{"compound": "monoclinic AlBiO3 (aluminum bismuth oxide)", "space_group": "C2/m", "system": "+2% biaxial strain in the (001) plane", "method": "DFT-HSE06", "longest O bond length in the first coordination shell [Å]": 2.076, "relative change in the (001) interplanar spacing [%]": -1.604}
{"compound": "orthorhombic silver aluminate", "system": "-3.6% biaxial strain in the (001) plane", "method": "DFT-r2SCAN", "longest O bond length in the first coordination shell [Å]": 1.754, "relative change in the (001) interplanar spacing [%]": 3.382}
{"compound": "wolframite indium niobate", "system": "at 2 GPa", "method": "DFT-HSE06", "longest O bond length in the first coordination shell [Å]": 2.140, "volumetric strain [%]": -1.018}
{"compound": "orthorhombic Sr2Bi2O7 (strontium bismuth oxide)", "space_group": "Imma", "method": "DFT-HSE06", "longest O bond length in the first coordination shell [Å]": 2.130}
{"compound": "monoclinic lead titanate", "space_group": "P2_1/m", "system": "+1.5% biaxial strain in the (100) plane", "method": "DFT-r2SCAN", "longest O bond length in the first coordination shell [Å]": 2.000, "relative change in the (100) interplanar spacing [%]": -1.231}
{"compound": "monoclinic lithium orthotantalate", "space_group": "C2/m", "system": "+2% biaxial strain in the (001) plane", "method": "DFT-r2SCAN", "longest O bond length in the first coordination shell [Å]": 2.470, "relative change in the (001) interplanar spacing [%]": -0.898}
{"compound": "orthorhombic Ba2SrO3 (barium strontium oxide)", "space_group": "Cmcm", "system": "at 6 GPa", "method": "DFT-r2SCAN", "longest O bond length in the first coordination shell [Å]": 2.739, "volumetric strain [%]": -6.476}
{"compound": "orthorhombic gallium tantalate", "space_group": "Cmmm", "system": "+1% uniaxial strain along [010]", "method": "DFT-HSE06", "longest O bond length in the first coordination shell [Å]": 2.087, "average transverse strain [%]": -0.147}
{"compound": "α-PbO2", "space_group": "Pbcn", "system": "-0.5% uniaxial strain along [100]", "method": "DFT-r2SCAN", "longest O bond length in the first coordination shell [Å]": 2.233, "average transverse strain [%]": 0.232}
{"compound": "orthorhombic Fr2CuAgO4 (francium copper silver oxide)", "space_group": "Amm2", "system": "+1% uniaxial strain along [100]", "method": "DFT-HSE06", "longest O bond length in the first coordination shell [Å]": 1.987, "average transverse strain [%]": -0.239}
{"compound": "monoclinic tungsten trioxide", "space_group": "P2_1/c", "system": "+3.6% shear strain between [001] and [010]", "method": "DFT-r2SCAN", "longest O bond length in the first coordination shell [Å]": 2.028}
{"compound": "monoclinic Y2AlInO6 (yttrium aluminum indium oxide)", "space_group": "Cm", "system": "-3% biaxial strain in the (100) plane", "method": "DFT-HSE06", "longest O bond length in the first coordination shell [Å]": 2.338, "relative change in the (100) interplanar spacing [%]": 3.003}